DFT results

tetragonal Al3Nb (I4/mmm), D0₂₂ lattice strained normal to the (001) plane, in-plane lattice parameters held fixed
functional: r2SCAN
interatomic distance of the most elongated Nb-Al neighbor pair at 15% strain in tension: 3.122 angstrom